First-principles data

DFT (r2SCAN) predicts that an O atom (bonded to 2 In and 1 Ga; 2.82 Å from the defect) at an O vacancy holding one H (charge +1; as H on metal; the missing O was bonded to 3 In; nearest metals In at 2.0 Å, In at 2.5 Å, Zn at 2.8 Å, In at 2.9 Å and In at 3.3 Å) in amorphous mixed oxide of indium, gallium and zinc in the atomic proportions 4:2:3 (remark: not checked against measurements; a learned potential made the glass; without the cell's charged background, about 0.2 eV higher per unit of positive charge; with the core hole its sign may differ) has an initial-state O 1s binding-energy shift (relative to its element's mean in the defect-free film) of -0.19 eV and an initial-state O 1s binding-energy shift (relative to the same atom without the defect) of -0.17 eV. DFT (r2SCAN) gives an O atom (bonded to 3 Ga; 3.80 Å from the defect) at an O vacancy holding one H (charge -1; as H on metal; the missing O was bonded to 2 Ga and 2 Zn; nearest metals Ga at 1.4 Å, Ga at 1.7 Å, Ga at 2.1 Å, Ga at 3.0 Å and Ga at 3.6 Å) in amorphous Ga-Zn mixed oxide with a molar Ga-to-Zn ratio of 5:1 (remark: not checked against measurements; a learned potential made the glass; metals trap two of the electrons, and in HSE06 such forms are almost never as stable as charge +1; without the cell's charged background, about 0.2 eV higher per unit of positive charge; with the core hole its sign may differ) an initial-state O 1s binding-energy shift (relative to its element's mean in the defect-free film) of -0.21 eV and an initial-state O 1s binding-energy shift (relative to the same atom without the defect) of 0.27 eV. DFT (r2SCAN) gives an O atom (bonded to 2 In and 2 Zn; 3.68 Å from the defect) at an O vacancy holding one H (charge -1; as H on metal; the missing O was bonded to 2 In, 1 Ga and 1 Zn; nearest metals Zn at 1.8 Å, In at 1.8 Å, Zn at 2.5 Å, In at 2.7 Å and In at 3.5 Å) in amorphous mixed oxide of indium, gallium and zinc in the atomic proportions 4:1:1 (remark: not checked against measurements; a learned potential made the glass; it may ionize in a larger cell; metals trap two of the electrons, and in HSE06 such forms are almost never as stable as charge +1; without the cell's charged background, about 0.2 eV higher per unit of positive charge; with the core hole its sign may differ) an initial-state O 1s binding-energy shift (relative to its element's mean in the defect-free film) of 0.07 eV and an initial-state O 1s binding-energy shift (relative to the same atom without the defect) of 0.03 eV. DFT (r2SCAN) predicts that an O atom (bonded to 2 In, 1 Ga and 1 Zn; to 1 In, 1 Ga and 1 Zn without the defect; 3.31 Å from the defect) at interstitial H (charge -1; as a hydroxyl; nearest metals Zn at 2.5 Å, In at 2.7 Å, Zn at 2.7 Å, In at 3.0 Å and Ga at 3.1 Å) in amorphous mixed oxide of indium, gallium and zinc in the atomic proportions 2:2:1 (remark: not checked against measurements; a learned potential made the glass; metals trap two of the electrons, and in HSE06 such forms are almost never as stable as charge +1; without the cell's charged background, about 0.2 eV higher per unit of positive charge; with the core hole its sign may differ) has an initial-state O 1s binding-energy shift (relative to its element's mean in the defect-free film) of 0.11 eV and an initial-state O 1s binding-energy shift (relative to the same atom without the defect) of 0.05 eV. DFT (r2SCAN) gives an O atom (bonded to 1 In and 2 Ga; 3.13 Å from the defect) at an O vacancy holding one H (charge +1; as H on metal; the missing O was bonded to 2 In and 1 Ga; nearest metals Ga at 1.7 Å, In at 2.1 Å, In at 2.8 Å, Ga at 3.1 Å and Ga at 3.2 Å) in amorphous In-Ga mixed oxide with a molar In-to-Ga ratio of 1:1 (remark: not checked against measurements; a learned potential made the glass; without the cell's charged background, about 0.2 eV higher per unit of positive charge; with the core hole its sign may differ) an initial-state O 1s binding-energy shift (relative to its element's mean in the defect-free film) of 0.16 eV and an initial-state O 1s binding-energy shift (relative to the same atom without the defect) of 0.09 eV. DFT (r2SCAN) predicts that an O atom (of a hydroxyl; neighbours In at 2.13 Å (which has 6 O), In at 2.35 Å (6 O), In at 2.63 Å (6 O); H at 0.991 Å; 0.99 Å from the defect) at an O vacancy holding two H (charge +2; as one H on metal and a hydroxyl; the missing O was bonded to 3 In; nearest metals In at 1.8 Å, In at 2.5 Å, In at 2.7 Å, Zn at 3.3 Å and In at 3.5 Å) in amorphous mixed oxide of indium, gallium and zinc in the atomic proportions 3:1:1 (remark: not checked against measurements; a learned potential made the glass; without the cell's charged background, about 0.2 eV higher per unit of positive charge; with the core hole its sign may differ) has an initial-state O 1s binding-energy shift (relative to its element's mean in the defect-free film) of -0.04 eV and an initial-state O 1s binding-energy shift (relative to the same atom without the defect) of 0.70 eV. DFT (r2SCAN) gives an O atom (bonded to 3 In; 3.07 Å from the defect) at an O vacancy holding two H (charge 0; as two H on metals; the missing O was bonded to 3 In and 1 Zn; nearest metals In at 2.0 Å, In at 2.5 Å, Zn at 2.5 Å, In at 2.7 Å and In at 2.8 Å) in amorphous mixed oxide of indium, gallium and zinc in the atomic proportions 5:1:3 (remark: not checked against measurements; a learned potential made the glass; includes a lasting rearrangement of the glass; with the core hole its sign may differ) an initial-state O 1s binding-energy shift (relative to its element's mean in the defect-free film) of -0.10 eV and an initial-state O 1s binding-energy shift (relative to the same atom without the defect) of 0.06 eV. DFT (r2SCAN) predicts that an O atom (neighbours Ga at 1.84 Å (which has 4 O), Ga at 1.93 Å (5 O), In at 2.11 Å (5 O); 2.54 Å from the defect) at an O vacancy holding one H (charge +1; as H on metal; the missing O was bonded to 1 In, 1 Ga and 1 Zn; nearest metals Zn at 1.9 Å, In at 2.2 Å, Zn at 2.7 Å, Ga at 2.9 Å and In at 3.2 Å) in InGaZnO4 in a low-density amorphous state at 5.24 g/cm³ (remark: not checked against measurements; a learned potential made the glass; without the cell's charged background, about 0.2 eV higher per unit of positive charge; with the core hole its sign may differ) has an initial-state O 1s binding-energy shift (relative to its element's mean in the defect-free film) of 0.64 eV and an initial-state O 1s binding-energy shift (relative to the same atom without the defect) of 0.48 eV.